Computed values

formula; space group; system; theory; remark; result
Li2V2SeTe3; No. 156; pressure: 4 GPa; CHGNet 0.3.0 (machine-learned potential); -; "elastic stiffness constant C44 26.11 GPa; Poisson's ratio (Voigt–Reuss–Hill average) 0.305; longitudinal acoustic velocity (polycrystalline average) 3.132 km s⁻¹; polycrystalline transverse sound velocity 1.659 km s⁻¹; θ_D from the mean sound velocity 204.4 K"
Pt2NiAl3; No. 115; -; PET-OMat-S (machine-learned potential); -; "elastic stiffness constant C44 22.38 GPa; Poisson's ratio (Voigt–Reuss–Hill average) 0.424; longitudinal acoustic velocity (polycrystalline average) 4.316 km s⁻¹; polycrystalline transverse sound velocity 1.570 km s⁻¹; θ_D from the mean sound velocity 207.3 K"
Mn6CN2; No. 162; pressure: 10 GPa; DFT-r2SCAN; doubtful; "elastic stiffness constant C44 130.9 GPa; Poisson's ratio (Voigt–Reuss–Hill average) 0.286; longitudinal acoustic velocity (polycrystalline average) 7.410 km s⁻¹; polycrystalline transverse sound velocity 4.058 km s⁻¹; θ_D from the mean sound velocity 634.3 K"
ordered Ga0.5In0.5S; No. 166; -; PET-MAD-S 1.6 (machine-learned potential); -; "elastic stiffness constant C44 21.13 GPa; Poisson's ratio (Voigt–Reuss–Hill average) 0.307; longitudinal acoustic velocity (polycrystalline average) 4.226 km s⁻¹; polycrystalline transverse sound velocity 2.229 km s⁻¹; θ_D from the mean sound velocity 270.3 K"
KBaSb; No. 189; -; PET-OMat-S (machine-learned potential); -; "elastic stiffness constant C44 13.62 GPa; Poisson's ratio (Voigt–Reuss–Hill average) 0.263; longitudinal acoustic velocity (polycrystalline average) 3.097 km s⁻¹; polycrystalline transverse sound velocity 1.757 km s⁻¹; θ_D from the mean sound velocity 167.6 K"
UIr6Ge6; No. 191; -; SevenNet-l3i5 (machine-learned potential); not the ground state; "elastic stiffness constant C44 29.03 GPa; Poisson's ratio (Voigt–Reuss–Hill average) 0.392; longitudinal acoustic velocity (polycrystalline average) 4.302 km s⁻¹; polycrystalline transverse sound velocity 1.815 km s⁻¹; θ_D from the mean sound velocity 240.1 K"
Pd5Cu3; No. 123; -; MACE-MPA-0 (machine-learned potential); -; "elastic stiffness constant C44 92.18 GPa; Poisson's ratio (Voigt–Reuss–Hill average) 0.355; longitudinal acoustic velocity (polycrystalline average) 4.354 km s⁻¹; polycrystalline transverse sound velocity 2.064 km s⁻¹; θ_D from the mean sound velocity 285.1 K"
ZnGa2GeO6; No. 146; -; SevenNet-l3i5+D3(BJ) (machine-learned potential); -; "elastic stiffness constant C44 57.70 GPa; Poisson's ratio (Voigt–Reuss–Hill average) 0.331; longitudinal acoustic velocity (polycrystalline average) 6.893 km s⁻¹; polycrystalline transverse sound velocity 3.462 km s⁻¹; θ_D from the mean sound velocity 536.7 K"
Rb2MnF4; I4/mmm; -; SevenNet-0 (machine-learned potential); -; "elastic stiffness constant C44 14.63 GPa; Poisson's ratio (Voigt–Reuss–Hill average) 0.278; longitudinal acoustic velocity (polycrystalline average) 3.882 km s⁻¹; polycrystalline transverse sound velocity 2.152 km s⁻¹; θ_D from the mean sound velocity 268.6 K"
SmCoGe; P4/nmm; -; PET-OMat-S (machine-learned potential); -; "elastic stiffness constant C44 32.47 GPa; Poisson's ratio (Voigt–Reuss–Hill average) 0.286; longitudinal acoustic velocity (polycrystalline average) 3.797 km s⁻¹; polycrystalline transverse sound velocity 2.079 km s⁻¹; θ_D from the mean sound velocity 257.5 K"
Co3Cu3Sn2; No. 6; -; MACE-MPA-0 (machine-learned potential); doubtful: it relaxed to a cell whose proportions differ from the given one's by over 8%; "elastic stiffness constant C44 95.21 GPa; Poisson's ratio (Voigt–Reuss–Hill average) 0.379; longitudinal acoustic velocity (polycrystalline average) 4.645 km s⁻¹; polycrystalline transverse sound velocity 2.053 km s⁻¹; θ_D from the mean sound velocity 290.7 K"
Li2NbVS4; No. 187; keeping the Li2NbVSe4 lattice; DFT-PBEsol; -; "elastic stiffness constant C44 22.88 GPa; Poisson's ratio (Voigt–Reuss–Hill average) 0.167; longitudinal acoustic velocity (polycrystalline average) 5.156 km s⁻¹; polycrystalline transverse sound velocity 3.261 km s⁻¹; θ_D from the mean sound velocity 415.1 K"
ordered Sr0.8Ca0.2S; No. 139; -; PET-OMat-S (machine-learned potential); -; "elastic stiffness constant C44 27.19 GPa; Poisson's ratio (Voigt–Reuss–Hill average) 0.229; longitudinal acoustic velocity (polycrystalline average) 5.280 km s⁻¹; polycrystalline transverse sound velocity 3.130 km s⁻¹; θ_D from the mean sound velocity 343.9 K"
PtAgCu6; No. 123; -; SevenNet-0 (machine-learned potential); -; "elastic stiffness constant C44 61.41 GPa; Poisson's ratio (Voigt–Reuss–Hill average) 0.358; longitudinal acoustic velocity (polycrystalline average) 4.211 km s⁻¹; polycrystalline transverse sound velocity 1.979 km s⁻¹; θ_D from the mean sound velocity 281.2 K"
TiMoSi2C4; P3m1; -; PET-OMat-S (machine-learned potential); -; "elastic stiffness constant C44 41.84 GPa; Poisson's ratio (Voigt–Reuss–Hill average) 0.327; longitudinal acoustic velocity (polycrystalline average) 8.088 km s⁻¹; polycrystalline transverse sound velocity 4.098 km s⁻¹; θ_D from the mean sound velocity 601.4 K"
MgZrTe2; No. 194; -; PET-OMat-S (machine-learned potential); -; "elastic stiffness constant C44 45.72 GPa; Poisson's ratio (Voigt–Reuss–Hill average) 0.240; longitudinal acoustic velocity (polycrystalline average) 4.260 km s⁻¹; polycrystalline transverse sound velocity 2.490 km s⁻¹; θ_D from the mean sound velocity 280.1 K"
Sn3Cd3Se5Te; P3m1; -; MACE-MPA-0 (machine-learned potential); -; "elastic stiffness constant C44 19.83 GPa; Poisson's ratio (Voigt–Reuss–Hill average) 0.337; longitudinal acoustic velocity (polycrystalline average) 3.326 km s⁻¹; polycrystalline transverse sound velocity 1.649 km s⁻¹; θ_D from the mean sound velocity 184.8 K"
YSc4Ru5; P4/mmm; -; MACE-MPA-0 (machine-learned potential); -; "elastic stiffness constant C44 31.16 GPa; Poisson's ratio (Voigt–Reuss–Hill average) 0.339; longitudinal acoustic velocity (polycrystalline average) 5.115 km s⁻¹; polycrystalline transverse sound velocity 2.525 km s⁻¹; θ_D from the mean sound velocity 326.4 K"
Pt2CoAl3; No. 123; -; MACE-MPA-0 (machine-learned potential); -; "elastic stiffness constant C44 75.86 GPa; Poisson's ratio (Voigt–Reuss–Hill average) 0.360; longitudinal acoustic velocity (polycrystalline average) 5.170 km s⁻¹; polycrystalline transverse sound velocity 2.416 km s⁻¹; θ_D from the mean sound velocity 339.6 K"
V7Rh; No. 139; -; MACE-MPA-0 (machine-learned potential); -; "elastic stiffness constant C44 49.35 GPa; Poisson's ratio (Voigt–Reuss–Hill average) 0.370; longitudinal acoustic velocity (polycrystalline average) 6.336 km s⁻¹; polycrystalline transverse sound velocity 2.877 km s⁻¹; θ_D from the mean sound velocity 406.2 K"
HfMnPt2; No. 123; -; PET-OMat-S (machine-learned potential); -; "elastic stiffness constant C44 102.5 GPa; Poisson's ratio (Voigt–Reuss–Hill average) 0.272; longitudinal acoustic velocity (polycrystalline average) 3.963 km s⁻¹; polycrystalline transverse sound velocity 2.219 km s⁻¹; θ_D from the mean sound velocity 292.6 K"
Sc2NAs; No. 166; -; MACE-MPA-0 (machine-learned potential); -; "elastic stiffness constant C44 81.73 GPa; Poisson's ratio (Voigt–Reuss–Hill average) 0.297; longitudinal acoustic velocity (polycrystalline average) 6.601 km s⁻¹; polycrystalline transverse sound velocity 3.546 km s⁻¹; θ_D from the mean sound velocity 472.6 K"
Na3Eu3Sb2Bi; P-62m; -; PET-OMat-S (machine-learned potential); -; "elastic stiffness constant C44 25.03 GPa; Poisson's ratio (Voigt–Reuss–Hill average) 0.239; longitudinal acoustic velocity (polycrystalline average) 3.025 km s⁻¹; polycrystalline transverse sound velocity 1.770 km s⁻¹; θ_D from the mean sound velocity 185.3 K"
Ga2In2As3Sb; No. 156; -; HISS; -; "elastic stiffness constant C44 31.29 GPa; Poisson's ratio (Voigt–Reuss–Hill average) 0.258; Vickers hardness H_V from an empirical formula 5.692 GPa; longitudinal acoustic velocity (polycrystalline average) 4.550 km s⁻¹; polycrystalline transverse sound velocity 2.600 km s⁻¹; θ_D from the mean sound velocity 288.0 K"
La10Ag8LiZn; No. 139; -; SevenNet-0 (machine-learned potential); -; "elastic stiffness constant C44 9.82 GPa; Poisson's ratio (Voigt–Reuss–Hill average) 0.413; longitudinal acoustic velocity (polycrystalline average) 2.922 km s⁻¹; polycrystalline transverse sound velocity 1.124 km s⁻¹; θ_D from the mean sound velocity 124.8 K"
Zr3Ta3In2; No. 107; -; MACE-MPA-0 (machine-learned potential); -; "elastic stiffness constant C44 69.66 GPa; Poisson's ratio (Voigt–Reuss–Hill average) 0.328; longitudinal acoustic velocity (polycrystalline average) 3.966 km s⁻¹; polycrystalline transverse sound velocity 2.005 km s⁻¹; θ_D from the mean sound velocity 243.6 K"
Hf5SnN8; No. 216; -; DFT-HSE06; -; "elastic stiffness constant C44 132.8 GPa; Poisson's ratio (Voigt–Reuss–Hill average) 0.286; longitudinal acoustic velocity (polycrystalline average) 6.071 km s⁻¹; polycrystalline transverse sound velocity 3.322 km s⁻¹; θ_D from the mean sound velocity 466.6 K"
Nb2MoNi; Fm-3m; -; DFT-r2SCAN; doubtful: the cells may be in different spin or electronic states, so their differences needn't come from the stated change; elastic stiffness constant C44 74.95 GPa
Ta2VFe3; No. 194; -; MACE-MPA-0 (machine-learned potential); -; "elastic stiffness constant C44 46.88 GPa; Poisson's ratio (Voigt–Reuss–Hill average) 0.342; longitudinal acoustic velocity (polycrystalline average) 4.990 km s⁻¹; polycrystalline transverse sound velocity 2.445 km s⁻¹; θ_D from the mean sound velocity 342.6 K"
Pd6Ge2Si; No. 189; -; PET-OMat-S (machine-learned potential); -; "elastic stiffness constant C44 75.44 GPa; Poisson's ratio (Voigt–Reuss–Hill average) 0.370; longitudinal acoustic velocity (polycrystalline average) 4.633 km s⁻¹; polycrystalline transverse sound velocity 2.106 km s⁻¹; θ_D from the mean sound velocity 286.5 K"
Li3AgSc4Se8; P-3m1; on the lattice of Li3AgLu4Se8; DFT-PBEsol; -; "elastic stiffness constant C44 15.01 GPa; Poisson's ratio (Voigt–Reuss–Hill average) 0.253; longitudinal acoustic velocity (polycrystalline average) 3.975 km s⁻¹; polycrystalline transverse sound velocity 2.285 km s⁻¹; θ_D from the mean sound velocity 270.7 K"
FeGeAl; No. 107; -; PET-OMat-S (machine-learned potential); -; "elastic stiffness constant C44 103.5 GPa; Poisson's ratio (Voigt–Reuss–Hill average) 0.268; longitudinal acoustic velocity (polycrystalline average) 5.933 km s⁻¹; polycrystalline transverse sound velocity 3.342 km s⁻¹; θ_D from the mean sound velocity 466.2 K"